Computed values

Compound, Symmetry, System, Theory, Result
CaCdSn6S8, #111, lattice fixed to that of CaCdZn6S8, r²SCAN, density of states within about 0.4 eV of the Fermi energy 0.437 states/eV per atom
ZrHfSiN, #160, -, GGA-PBEsol, volume per atom 15.0 Å³/atom